Computed values

According to LAK ΔSCF on r²SCAN geometries, a Ga atom (neighbours O at 1.83, 1.83 and 1.86 Å; H at 1.67 Å; nearest metal In at 3.02 Å; 1.67 Å from the defect) at an O vacancy holding one H (charge +1; as H on metal; the missing O was bonded to 2 In, 1 Ga and 1 Zn; nearest metals Ga at 1.7 Å, Zn at 2.0 Å, In at 2.6 Å, In at 2.9 Å and Ga at 3.2 Å) in low-density a-InGaZnO₄ model with ρ = 5.53 g·cm⁻³ (remark: not checked against measurements; a learned potential made the glass; without the cell's charged background, about 0.2 eV higher per unit of positive charge) has a Ga 2p core-level binding energy shift relative to the Ga average in the defect-free film of 0.61 eV.